DFT results

Within r2SCAN, CsCaFe4P4 (P4/mmm) is found to have a density of 4.70 g/cm3, an energy relative to competing phases of 17 meV per atom, an atomization energy per atom of 4.11 eV atom⁻¹ and a density of states at the Fermi level of 0.42 per eV per atom.
Within r2SCAN+rVV10, CdAu2GeSe2S2 (C2) is found to have a calculated E$_g$ of 1.96 eV.